Computed values

crystal; case; functional; remark; result
V_O + N near the interface of a-Al2O3 on a-InGaZnO4; 0.7 Å into the amorphous InGaZnO4 from interface 2; HSE06; "one site in one model; a lower structure may be missing; includes a wider rearrangement of the stack; an unsure charge correction; not checked against measurements"; "E_bind of N (isolated-atom reference, positive = stable against loss of the atom), same charge +2 with and without the atom 1.74 eV; detachment energy of nitrogen as a free atom when the Fermi level lies at the valence band edge of amorphous InGaZnO4 3.36 eV"
V_O + N near the interface of a-Al2O3 on a-In3GaZn2O8; 0.4 Å into the amorphous Al2O3 from interface 2; r2SCAN; "one site in one model; a nearby site is lower; a lower state of another sort isn't counted; includes a wider rearrangement of the stack; a lower structure may be missing; not checked against measurements"; "E_bind of N (isolated-atom reference, positive = stable against loss of the atom), same charge +2 with and without the atom 2.71 eV; detachment energy of nitrogen as a free atom when the Fermi level lies at the valence band edge of amorphous In3GaZn2O8 4.02 eV; detachment energy of nitrogen as a free atom when the Fermi level lies at midgap of amorphous In3GaZn2O8 2.84 eV; energy gain on capture of a free N atom (positive if bound), Fermi level at the a-In3GaZn2O8 conduction band minimum 3.69 eV"
V_O + N near the interface of a-SiO2 on a-InGaZnO4 (model 2); 1.3 Å into the amorphous InGaZnO4 from interface 2; HISS; "one site in one model; includes a wider rearrangement of the stack; not checked against measurements"; energy gain on capture of a free N atom (positive if bound), Fermi level at the a-InGaZnO4 conduction band minimum 4.79 eV
V_O + N near the interface of a-Al2O3 on a-InGaZn4O7; 1.0 Å into the amorphous InGaZn4O7 from interface 1; HISS; "one site in one model; a lower structure may be missing; includes a wider rearrangement of the stack; not checked against measurements"; "E_bind of N (isolated-atom reference, positive = stable against loss of the atom), same charge +2 with and without the atom 2.24 eV; detachment energy of nitrogen as a free atom when the Fermi level lies at the valence band edge of amorphous InGaZn4O7 3.58 eV; detachment energy of nitrogen as a free atom when the Fermi level lies at midgap of amorphous InGaZn4O7 2.24 eV"
V_O + N near the interface of a-Al2O3 on a-InGa3Zn2O8; 0.3 Å into the amorphous InGa3Zn2O8 from interface 1; r2SCAN; "one site in one model; includes a wider rearrangement of the stack; a lower structure may be missing; not checked against measurements"; "E_bind of N (isolated-atom reference, positive = stable against loss of the atom), same charge +2 with and without the atom 2.55 eV; detachment energy of nitrogen as a free atom when the Fermi level lies at the valence band edge of amorphous InGa3Zn2O8 4.03 eV; energy gain on capture of a free N atom (positive if bound), Fermi level at the a-InGa3Zn2O8 conduction band minimum 3.75 eV"
V_O + N near the interface of a-HfO2 on a-InGaZn4O7; 1.0 Å into the amorphous HfO2 from interface 1; HSE06; "one site in one model; the defect moves or rebonds away from this site; a lower structure may be missing; includes a wider rearrangement of the stack; not checked against measurements"; E_bind of N (isolated-atom reference, positive = stable against loss of the atom), same charge +2 with and without the atom 1.55 eV